According to r2SCAN+rVV10, one Cl2 molecule in Si30C10O55H30 supercell representing OSG (SiCOH) with 1 terminal methyl per 3 Si (at one cell's bottleneck, centred 0.96 Å from the nearest atom of the undisturbed glass, closest contact Cl to H 2.58 Å, at the transition state) (remark: the glass is a bond-switching model; a lower path may be missing) has a net AIM charge on the molecule of 0.00 e, a molecular bond length d of 1.978 Å, a maximum host-atom displacement of 3.42 Å and a glass strain energy of 0.59 eV. At the r2SCAN+rVV10 level, one triplet O2 molecule in organosilicate glass (SiCOH) with CH3/Si = 2/3 (Si27C18O45H54 model) (at one cell's lowest site, centred 3.13 Å from the nearest atom of the undisturbed glass, closest contact O to H 2.70 Å, at rest) (remark: the glass is a bond-switching model; the search can miss sites where the gas takes an electron or reacts) shows a net AIM charge on the molecule of -0.01 e, a fraction of the gas-phase spin moment remaining localized on the molecule of 0.99, a molecular bond length d of 1.224 Å, a maximum host-atom displacement of 0.19 Å and a glass strain energy of 0.00 eV. At the r2SCAN+rVV10 level, one Cl2 molecule in amorphous Si40O40N18C10H14 cell representing SiOCN with 11 at.% H (at one cell's lowest site, centred 2.32 Å from the nearest atom of the undisturbed glass, closest contact Cl to H 2.40 Å, at rest) (remark: the glass is a bond-switching model; for the intact gas, which may also react with the glass) shows a net AIM charge on the molecule of -0.06 e, a molecular bond length d of 2.005 Å, a maximum host-atom displacement of 0.19 Å and a glass strain energy of 0.06 eV. According to r2SCAN+rVV10, one NO molecule in a-C:H network whose H atomic fraction is 36% (represented by C96H54) (at one cell's bottleneck, in a ring of 26 C atoms, centred 1.38 Å from the nearest atom of the undisturbed glass, closest contact N to H 1.56 Å, at the transition state) (remark: the glass is a bond-switching model; the search can miss sites where the gas takes an electron or reacts; the barrier is only a lower bound for its path) has a net AIM charge on the molecule of -0.21 e, a fraction of the gas-phase spin moment remaining localized on the molecule of 0.96, a molecular bond length d of 1.184 Å, a maximum host-atom displacement of 0.82 Å and a glass strain energy of 0.54 eV. At the r2SCAN+rVV10 level, one CO molecule in amorphous SiO2 of low density (at one cell's lowest site, centred 3.05 Å from the nearest atom of the undisturbed glass, closest contact C to O 2.93 Å, at rest) (remark: the glass is a bond-switching model) shows a net AIM charge on the molecule of 0.00 e, a molecular bond length d of 1.136 Å, a maximum host-atom displacement of 0.07 Å and a glass strain energy of 0.01 eV. According to r2SCAN+rVV10, one H2 molecule in amorphous phase of Ta2O5 (at one cell's bottleneck, in a ring of 5 Ta and 5 O atoms, centred 1.48 Å from the nearest atom of the undisturbed glass, closest contact H to O 2.12 Å, at the transition state) (remark: a learned potential made the glass) has a net AIM charge on the molecule of -0.01 e, a molecular bond length d of 0.735 Å, a maximum host-atom displacement of 0.87 Å and a glass strain energy of 0.45 eV. At the r2SCAN+rVV10 level, one H2O molecule in amorphous Ta3N5 (at one cell's lowest site, centred 2.43 Å from the nearest atom of the undisturbed glass, closest contact H to N 1.54 Å, at rest) (remark: a learned potential made the glass; for the intact gas, which may also react with the glass) shows a net AIM charge on the molecule of -0.03 e, a length of the molecule's longest bond of 1.029 Å, a maximum host-atom displacement of 0.18 Å and a glass strain energy of 0.39 eV. At the r2SCAN+rVV10 level, one HCl molecule in Si40C44H60 model of a-SiC:H at 42 at% H (at one cell's lowest site, centred 2.25 Å from the nearest atom of the undisturbed glass, closest contact H to C 1.79 Å, at rest) (remark: the glass is a bond-switching model; for the intact gas, which may also react with the glass) shows a net AIM charge on the molecule of -0.09 e, a molecular bond length d of 1.356 Å, a maximum host-atom displacement of 0.22 Å and a glass strain energy of 0.13 eV. According to r2SCAN+rVV10, one CO2 molecule in amorphous phase of Si4O5N2 (at one cell's bottleneck, in a ring of 7 Si, 3 N and 4 O atoms, centred 2.2 Å from the nearest atom of the undisturbed glass, closest contact O to O 2.42 Å, at the transition state) (remark: a learned potential made the glass; for the intact gas, which may also react with the glass) has a net AIM charge on the molecule of -0.07 e, a length of the molecule's longest bond of 1.173 Å, a maximum host-atom displacement of 0.62 Å and a glass strain energy of 1.12 eV. At the r2SCAN+rVV10 level, one H2 molecule in hydrogenated amorphous silicon carbonitride (SiCN:H) with 21% H (modelled as Si46N32C26H28) (at one cell's bottleneck, in a ring of 11 Si, 5 C and 6 N atoms, centred 1.87 Å from the nearest atom of the undisturbed glass, closest contact H to H 1.88 Å, at the transition state) (remark: the glass is a bond-switching model; for the intact gas, which may also react with the glass) shows a net AIM charge on the molecule of -0.02 e, a molecular bond length d of 0.744 Å, a maximum host-atom displacement of 0.13 Å and a glass strain energy of 0.05 eV. At the r2SCAN+rVV10 level, one H2 molecule in amorphous SiBCN with 8% H (modelled as Si28B24N54C8H10) (at one cell's bottleneck, in a ring of 4 Si, 5 B and 9 N atoms, centred 1.78 Å from the nearest atom of the undisturbed glass, closest contact H to H 1.84 Å, at the transition state) (remark: the glass is a bond-switching model; for the intact gas, which may also react with the glass) shows a net AIM charge on the molecule of 0.00 e, a molecular bond length d of 0.745 Å, a maximum host-atom displacement of 0.14 Å and a glass strain energy of 0.02 eV. According to r2SCAN+rVV10, one NH3 molecule in organosilicate glass (SiCOH) with one methyl group to each Si (modelled as Si22C22O33H66) (at one cell's lowest site, centred 2.51 Å from the nearest atom of the undisturbed glass, closest contact H to O 2.35 Å, at rest) (remark: the glass is a bond-switching model) has a net AIM charge on the molecule of 0.02 e, a length of the molecule's longest bond of 1.020 Å, a maximum host-atom displacement of 0.23 Å and a glass strain energy of 0.02 eV. At the r2SCAN+rVV10 level, one N2 molecule in amorphous phase of Al2O3 (at one cell's lowest site, centred 2.32 Å from the nearest atom of the undisturbed glass, closest contact N to Al 2.14 Å, at rest) (remark: a learned potential made the glass; for the intact gas, which may also react with the glass) shows a net AIM charge on the molecule of -0.18 e, a molecular bond length d of 1.112 Å, a maximum host-atom displacement of 0.33 Å and a glass strain energy of 0.35 eV. At the r2SCAN+rVV10 level, one Cl2 molecule in hydrogen-free silicon oxycarbide glass with 9 atomic percent carbon (simulated as Si42C10O64) (at one cell's bottleneck, in a ring of 12 Si, 2 C and 10 O atoms, centred 2.88 Å from the nearest atom of the undisturbed glass, closest contact Cl to O 2.93 Å, at the transition state) (remark: the glass is a bond-switching model; for the intact gas, which may also react with the glass; the top is approximate, as no saddle converged) shows a net AIM charge on the molecule of 0.01 e, a molecular bond length d of 1.976 Å, a maximum host-atom displacement of 0.13 Å and a glass strain energy of 0.04 eV. At the r2SCAN+rVV10 level, one CO molecule in BPSG dielectric containing three boron and two phosphorus atoms per 14 silicon atoms (represented by Si28B6P4O75) (at one cell's bottleneck, in a ring of 7 Si, 1 B, 2 P and 10 O atoms, centred 2.2 Å from the nearest atom of the undisturbed glass, closest contact C to O 2.55 Å, at the transition state) (remark: the glass is a bond-switching model) shows a net AIM charge on the molecule of -0.03 e, a molecular bond length d of 1.141 Å, a maximum host-atom displacement of 0.96 Å and a glass strain energy of 0.86 eV. According to r2SCAN+rVV10, one HF molecule in FSG (SiOF) with 7 at.% F (modeled as Si36F8O68) (at one cell's bottleneck, in a ring of 8 Si and 8 O atoms, centred 2.23 Å from the nearest atom of the undisturbed glass, closest contact H to O 1.76 Å, at the transition state) (remark: the glass is a bond-switching model) has a net AIM charge on the molecule of -0.03 e, a molecular bond length d of 0.943 Å, a maximum host-atom displacement of 0.46 Å and a glass strain energy of 0.15 eV. At the r2SCAN+rVV10 level, one H2 molecule in hydrogenated amorphous silicon carbon nitride (SiCN:H) with 39 at.% H (model composition Si36N22C28H54) (at one cell's lowest site, centred 2.2 Å from the nearest atom of the undisturbed glass, closest contact H to H 2.17 Å, at rest) (remark: the glass is a bond-switching model) shows a net AIM charge on the molecule of 0.00 e, a molecular bond length d of 0.748 Å, a maximum host-atom displacement of 0.12 Å and a glass strain energy of 0.00 eV. At the r2SCAN+rVV10 level, one CH4 molecule in hydrogenated amorphous silicon nitride (SiN:H) with 20% H (modelled as Si44N62H26) (at one cell's bottleneck, in a ring of 6 Si and 6 N atoms, centred 0.89 Å from the nearest atom of the undisturbed glass, closest contact H to N 1.86 Å, at the transition state) (remark: the glass is a bond-switching model) shows a net AIM charge on the molecule of -0.04 e, a length of the molecule's longest bond of 1.099 Å, a maximum host-atom displacement of 1.50 Å and a glass strain energy of 2.38 eV. At the r2SCAN+rVV10 level, one NO molecule in amorphous phosphosilicate with a 1:8 phosphorus-to-silicon atom ratio (represented by Si32P4O74) (at one cell's lowest site, centred 2.73 Å from the nearest atom of the undisturbed glass, closest contact N to O 2.63 Å, at rest) (remark: the glass is a bond-switching model; the search can miss sites where the gas takes an electron or reacts) shows a net AIM charge on the molecule of -0.02 e, a fraction of the gas-phase spin moment remaining localized on the molecule of 0.97, a molecular bond length d of 1.165 Å, a maximum host-atom displacement of 0.10 Å and a glass strain energy of 0.02 eV. At the r2SCAN+rVV10 level, one N2 molecule in amorphous phase of Si2N2O (at one cell's bottleneck, in a ring of 8 Si, 6 N and 2 O atoms, centred 1.54 Å from the nearest atom of the undisturbed glass, closest contact N to O 2.27 Å, at the transition state) (remark: a learned potential made the glass; for the intact gas, which may also react with the glass) shows a net AIM charge on the molecule of -0.14 e, a molecular bond length d of 1.116 Å, a maximum host-atom displacement of 0.77 Å and a glass strain energy of 1.80 eV. According to r2SCAN+rVV10, one Cl2 molecule in organosilicate glass (SiCOH) with 25% of its bridges as Si-CH2-Si (Si32C16O48H32 model) (at one cell's lowest site, centred 2.44 Å from the nearest atom of the undisturbed glass, closest contact Cl to H 2.62 Å, at rest) (remark: the glass is a bond-switching model; for the intact gas, which may also react with the glass) has a net AIM charge on the molecule of -0.02 e, a molecular bond length d of 1.995 Å, a maximum host-atom displacement of 0.17 Å and a glass strain energy of 0.04 eV. According to r2SCAN+rVV10, one H2 molecule in amorphous phase of ZrO2 (at one cell's bottleneck, centred 1.32 Å from the nearest atom of the undisturbed glass, closest contact H to O 1.65 Å, at the transition state) (remark: a learned potential made the glass; bonds of the glass change; for the intact gas, which may also react with the glass; the gas reacts beyond the saddle; a lower path may be missing) has a net AIM charge on the molecule of -0.04 e, a molecular bond length d of 0.781 Å, a maximum host-atom displacement of 1.34 Å and a glass strain energy of 1.58 eV. At the r2SCAN+rVV10 level, one N2 molecule in amorphous SiO2 with one OH group to six Si (modelled as Si36O75H6) (at one cell's lowest site, centred 3.17 Å from the nearest atom of the undisturbed glass, closest contact N to O 3.05 Å, at rest) (remark: the glass is a bond-switching model) shows a net AIM charge on the molecule of 0.00 e, a molecular bond length d of 1.112 Å, a maximum host-atom displacement of 0.07 Å and a glass strain energy of 0.00 eV. At the r2SCAN+rVV10 level, one HCl molecule in hydrogenated a-Si containing 10 atomic percent hydrogen (represented by H12Si108) (at one cell's lowest site, centred 2.78 Å from the nearest atom of the undisturbed glass, closest contact H to Si 2.07 Å, at rest) (remark: a learned potential made the glass; for the intact gas, which may also react with the glass) shows a net AIM charge on the molecule of -0.28 e, a molecular bond length d of 1.387 Å, a maximum host-atom displacement of 0.14 Å and a glass strain energy of 0.15 eV.